According to RPBE on rescaled r2SCAN geometries, P_i diffusion in trimolybdenum silicide (No. 223) (remark: not checked against measurements) has a 3D migration energy barrier Em without zero-point correction of 0.13 eV and a 3D diffusion barrier with r2SCAN zero-point correction of 0.11 eV.

According to HISS, an O vacancy with added H near the interface of Al2O3 on cation-terminated In0.5Ga0.5As(001) (0.1 Å into the In0.5Ga0.5As from interface 1, the upper cation-terminated (001) face of In0.5Ga0.5As against Al2O3) (remark: one site in one model; shallow levels aren't counted; the passivant doesn't stay bonded at the defect) has a sole stable charge state within the In0.5Ga0.5As band gap of 1 e.

At the r²SCAN level, cleavage on the (111) plane of boron phosphide (No. 216) (cleavage between adjacent B and P planes spaced 1.96 Å apart) shows an unrelaxed separation energy at an opening displacement of 0.15 Å of 0.204 J/m², an unrelaxed separation energy at an opening displacement of 0.3 Å of 0.661 J/m², an unrelaxed separation energy at an opening displacement of 0.45 Å of 1.224 J/m², an unrelaxed separation energy at an opening displacement of 0.53 Å of 1.539 J/m², an unrelaxed separation energy at an opening displacement of 0.6 Å of 1.814 J/m² and an unrelaxed separation energy at an opening displacement of 0.8 Å of 2.576 J/m².

At the DD-r2SCAN level, Be on the B site in hexagonal boron nitride (net spin moment: 1 μB for charge 0, 0 μB for charge -1) (remark: such values missed their lab check) shows a 0 K emission peak width (FWHM) for capture of a CBM electron by the 0 charge state of 0.66 eV and a free-to-bound emission linewidth at 0 K (hole capture in charge state -1) of 0.52 eV.

According to BEEF-vdW on rev-vdW-DF2 geometries, an ordered monolayer of the alcohol C4H10O (R-OH → RO* + H*, R = butyl, H* on a surface anion) on bare w-ZnO(10-10) (areal density 2.98 nm⁻², 1-molecule supercell) (remark: not checked against measurements) has a reaction energy per molecule relative to the uncoated surface and gas-phase molecules (negative = favorable) of -1.26 eV.

At the RPBE//rev-vdW-DF2 level, the reaction Ir(acac)(CO)2* → Ir(acac)(CO)* + CO* on Ir(111) precovered with 5.6 CO per nm² (1.61 nm² cell, acac: acetylacetonate) shows an apparent activation energy relative to the gas-phase reactant of 0.98 eV and a ΔETS relative to the clean surface (gas-phase reference for both) of 1.16 eV.

According to r²SCAN, an O atom (bonded to 1 In and 2 Ga; 3.26 Å from the defect) at interstitial H (charge -1; as a hydroxyl; nearest metals Ga at 2.4 Å, Zn at 2.4 Å, Ga at 2.5 Å, Ga at 2.5 Å and In at 2.8 Å) in amorphous indium gallium zinc oxide with an atomic ratio of In:Ga:Zn = 1:4:1 (remark: such values missed their lab check; a learned potential made the glass; metals trap two of the electrons, and in HSE06 such forms are almost never as stable as charge +1) has a ¹⁷O NMR quadrupolar coupling parameter C_Q of 4.32 MHz and a ηQ of 0.63.

At the rev-vdW-DF2 level, SiHI2 adsorbed on Ni/Si-terminated NiSi(111) precovered with 5.2 I per nm² (1.16 nm² cell) (remark: the layer rearranges into a higher form than its reference, and a lower one may exist; an adsorbed state may be short-lived) shows a nearest-neighbour Si_ads–Ni_surf distance of 2.24 Å, a nearest-neighbour I_ads–Si_surf distance of 2.71 Å, a longest I–Si bond in the adsorbed species of 2.65 Å and a Si-H bond length of the adsorbed species of 1.50 Å.